{"compound": "LiLa4Cu3O4Se4", "space_group": "P-42m", "method": "r2SCAN", "net magnetization [μ_B/atom]": 0.00}
{"compound": "Hf7C5Bi4", "space_group": "P-3m1", "method": "r2SCAN", "net magnetization [μ_B/atom]": 0.00}
{"compound": "La2AgAlB9", "space_group": "I4/mmm", "method": "r2SCAN", "net magnetization [μ_B/atom]": 0.00}
{"compound": "GeO2", "space_group": "Pbca", "method": "r2SCAN", "net magnetization [μ_B/atom]": 0.00}
{"compound": "ThScAl", "space_group": "P4mm", "method": "r2SCAN", "net magnetization [μ_B/atom]": 0.00}
{"compound": "LiMg2Al2VO8", "space_group": "Imm2", "method": "r²SCAN+U", "net magnetization [μ_B/atom]": 0.00}
{"compound": "Lu6Zr26C31", "space_group": "Pm-3m", "method": "r2SCAN", "net magnetization [μ_B/atom]": 0.01}
{"compound": "SrCaAlTaO6", "space_group": "I-4", "method": "r2SCAN", "net magnetization [μ_B/atom]": 0.00}
{"compound": "MgIr2Al", "space_group": "Fm-3m", "method": "r2SCAN", "net magnetization [μ_B/atom]": 0.00}
{"compound": "Cs2NiTe2S", "space_group": "P1", "method": "r²SCAN+rVV10", "net magnetization [μ_B/atom]": 0.00}
{"compound": "BeWH4CO4", "space_group": "F-43m", "method": "r²SCAN+rVV10", "net magnetization [μ_B/atom]": 0.00}
{"compound": "GeSi11C12", "space_group": "Pm", "method": "r²SCAN+rVV10", "net magnetization [μ_B/atom]": 0.00}